formula & space group & case & theory & change in volume [%] \\
\hline
W2Se3Te & P3m1, #156 & at 2 GPa & rev-vdW-DF2 & -3.964 \\
NbMo2TaS8 & P-6m2, #187 & at 2 GPa & r2SCAN+D3(BJ) & -3.602 \\
AgAlO2 & R3m, #160 & at 3 GPa & GGA-PBE & -1.928 \\
Al4C2Ge & R3m & at 8 GPa & DFT-LDA & -7.601 \\
KPb2PCl2 & P-6m2 & at 6 GPa & GGA-PBEsol & -12.22 \\
Ni2AsBr & P-6m2 & at 15 GPa & GGA-PBEsol & -11.66 \\
alpha-Mg & - & at 0.5 GPa & GGA-PBE & -1.345 \\
TiGeSi2O8 & P3m1, #156 & at 20 GPa & r²SCAN & -11.80 \\
La2ScAlO6 & P4/mmm, #123 & at 2.5 GPa & GGA-PBEsol & -1.272 \\
LaRu3Pb2 & P6/mmm, #191 & at 3 GPa & GGA-PBEsol & -2.085 \\
LiInO2 & I41/amd & at 10 GPa & GGA-PBEsol & -8.317 \\
Ta3NbRu4 & I4/mmm, #139 & at 4 GPa & GGA-PBE & -1.590 \\
Mo2PS2 & R-3m, #166 & at 3 GPa & PBE+D3(BJ) & -3.457 \\
vysotskite (PdS) & - & at 12 GPa & r²SCAN & -7.541 \\
β-Si3N4 & P63/m, #176 & at 4 GPa & GGA-PBE & -1.638 \\
rhombohedral Bi2Se3 & - & at 3 GPa & PBE+D3(BJ) & -5.868 \\